- Cu4MoSO10 (Cm): DFT-r2SCAN mean nearest-neighbour (NN) distance of molybdenum for a coordination number of 4 1.773 angstrom, mean nearest-neighbour (NN) distance of sulfur for a coordination number of 4 1.486 angstrom
- Mo4ReS9Te (No. 8): r2SCAN+D3(BJ) mean nearest-neighbour (NN) distance of molybdenum for a coordination number of 4 2.402 angstrom
- Cr3MoC2 (No. 42): DFT-r2SCAN mean nearest-neighbour (NN) distance of molybdenum for a coordination number of 4 2.202 angstrom